When Fr3Mn2Br7 in I4/mmm is calculated with r2SCAN+U+rVV10, the electron mass (in the ab plane) is 0.32 m_e and the electron mass (along c) is 0.73 m_e. We ran r²SCAN on Ag9Zn2Al in P4/mmm and found that its electrons per atom (filled shells, Ag 4d) is 9.8, its band centre from the Fermi level (filled shells, Ag 4d) is -5.11 eV, its electrons per atom (filled shells, Zn 3d) is 10, its band centre from the Fermi level (filled shells, Zn 3d) is -7.68 eV, its electrons per atom (filled shells, Al 3p) is 2.7 and its band centre from the Fermi level (filled shells, Al 3p) is -3.47 eV.